compound	symmetry	case	functional	remark	result
aqueous cleavage of the Si-N bond of Si(OH)-NH at a corner of the cage Si4(NH)6, whose other corners bear H (a cluster model of silicon nitride) by acid hydrolysis with H3O⁺	-	3 additional explicit water molecules, 1 M etchant, associative mechanism	PBE0-D3(BJ)/SMD//B3LYP-D4	this method missed its lab check; in ωB97M-V/SMD it lies below a neighboring minimum, so is no barrier from that side	ΔG_TS2 (Si-N breaking + H transfer, T = 25 °C, relative to the free reactants) -15.7 kJ mol⁻¹
CH3CH(CH3)NCHCH3(ads) on CoSi2(111) with Si termination	-	-	optB88-vdW//rev-vdW-DF2	the same calculation in rev-vdW-DF2 missed its lab check	E_ad (negative = bound) -1.28 eV; formation energy relative to CH4(g), NH3(g) and H2(g) 3.20 eV
gas-phase dissociation EtNH2 → NHEt + H	-	parent molecule: ethylamine	B2GP-PLYP-D3(BJ)//ωB97X-D3(BJ)	not checked against measurements	dissociation energy at 0 K 4.12 eV
vacant O site in amorphous In–Zn oxide (In:Zn = 5:1)	-	structure 7, 174 atoms per cell, E_F = E_C, μ = ½E(O2)	HSE06	a learned potential made the glass; not checked against measurements; corrected for the glass's own relaxation	ΔE_f of the most stable configuration among the sites, q = +2 0.86 eV
p(2×2) asymmetric-dimer reconstruction of clean Si(100)	-	N atom (bonded to 2 N) of intact adsorbed benzotriazole, areal coverage of 0.85 per square nanometer	HSE06 ΔSCF on r²SCAN+rVV10 geometries	not checked against measurements; less sure, as electrons probably drifted into a level that the hole pulls down	core-level N 1s binding-energy shift (relative to N bonded to 2 N in gaseous benzotriazole) -0.68 eV
TaSi2	P6222	Ge migration by the interstitial mechanism	RPBE on r²SCAN geometries	not checked against measurements	E_m along [001] 0.81 eV; migration energy for three-dimensional diffusion 1.20 eV; solution energy at the highest saddle point, relative to bulk Ge 5.40 eV; energy cost of the true interstitial over the most stable form, where it replaces a host atom on its site 0.47 eV; interstitial migration energy E_m along a path that never takes a substitutional site 1.50 eV
underdense amorphous InGaZnO4 of density 5.53 g/cm³	-	O atom (bonded to 1 In, 1 Ga and 2 Zn; 3.06 Å from the defect) at an O vacancy (charge 0; the missing O was bonded to 2 In and 1 Ga; nearest metals In at 1.9 Å, In at 2.0 Å, Ga at 2.9 Å, Zn at 3.9 Å and Zn at 4.0 Å)	HSE06 on r²SCAN geometries	such values missed their lab check; a learned potential made the glass	NQCC C_Q for ¹⁷O 1.65 MHz
gaseous Sb(iPr)Cl2	-	name: dichloro(isopropyl)antimony	ωB97M-V//ωB97X-D3(BJ)	-	change in cation energy upon geometry optimization from the neutral structure -0.45 eV
the gas-phase ligand exchange TiF4 + Al(N(CH3)2)3 → Ti(N(CH3)2)F3 + Al(N(CH3)2)2F	-	-	ωB97X-D3(BJ)	-	r(Ti–F) of the reacting bond in the first reactant 1.74 Å; Mayer bond index for the Ti-F bond that reacts in the first reactant 0.98; q_Hirshfeld(Ti) in the first reactant 0.84 e; R_Al–N (reacting bond in reactant 2) 1.78 Å; Mayer's bond order for the reacting aluminum-nitrogen bond in the second-listed reactant 1.11; Hirshfeld charge of the aluminum atom in the second reactant 0.58 e
W adatom on freestanding pristine 1H-WSe2 monolayer, biaxially stretched by 4%	-	-	HSE06+rVV10 on r²SCAN+rVV10 geometries	the same calculation in r2SCAN+rVV10 missed its lab check	binding energy at the global-minimum site with respect to the free atom, positive if bound 5.73 eV
monoclinic hafnia	P21/c	Au_Hf defect, net charge +1 e	r2SCAN	such values missed their lab check	O 1s XPS binding energy shift from the pristine host (initial-state approximation, one atom 2.8 Å away from the defect center) -0.52 eV; O 1s XPS binding energy shift from the pristine host (initial-state approximation, one atom 3.4 Å away from the defect center) 0.24 eV; O 1s XPS binding energy shift from the pristine host (initial-state approximation, one atom 3.6 Å away from the defect center) 0.23 eV; O 1s XPS binding energy shift from the pristine host (initial-state approximation, one atom 4.3 Å away from the defect center) 0.39 eV
Cu2O(100) with bridging OH at an areal density of 5.6/nm², standing in for copper's native oxide	-	reaction O-[C4H12NSi]* + Ru(EtCp)2 → O-Ru(EtCp)* + [C4H12NSi]EtCp (Ru(EtCp)2 = bis(ethylcyclopentadienyl)ruthenium) at a full inhibitor layer of bis(dimethylamino)dimethylsilane (bound by SiMe2(NMe2)2 + H* → SiC4H12N* + C2H7N; 1.4 per nm²), less one molecule per cell,, cell footprint 1.43 nm², gas pressure set to 10 Pa	transition-state theory on r²SCAN+rVV10	not checked against measurements; from a constrained structure, not a true saddle; the final products' energy is unknown; with estimated vibrations	log10 of the net rate per site in s⁻¹ at 150 °C, ignoring competing reactions -41.7; log10 of the net rate per site in s⁻¹ at 250 °C, ignoring competing reactions -33.7; log10 of the net rate per site in s⁻¹ at 350 °C, ignoring competing reactions -28.4